First-principles data

* reaction RhCp(CO)2* + H* → Rh(CO)2* + CpH* on Rh(100): harmonic transition-state theory on RPBE//rev-vdW-DF2 (remark: an adsorbate's ring lies on the surface, and has nearly left its metal; the saddle is only one stage's, and another may be higher; DFT didn't follow the whole path) log10 of the forward reaction rate per site in s⁻¹ at unit coverages and 200 °C 3.6, log10 of the forward reaction rate per site in s⁻¹ at unit coverages and 300 °C 5.2, log10 of the forward reaction rate per site in s⁻¹ at unit coverages and 400 °C 6.4
* CH₃CH₂OH* dissociation to CH₃CH₂O* + H* on CO/Ir(111) with 7.8 CO species/nm², 1.03 nm² cell: harmonic transition-state theory on optB88-vdW//rev-vdW-DF2 (remark: the same calculation in rev-vdW-DF2 missed its lab check on clean surfaces' barriers; the layer rearranges into a higher form than its reference, and a lower one may exist) log10(kf/s⁻¹) at 200 °C 6.0, log10(kf/s⁻¹) at 300 °C 7.1, log10(kf/s⁻¹) at 400 °C 7.9, log10 of the backward rate constant in site⁻¹ s⁻¹ at 300 °C and unit coverages 8.4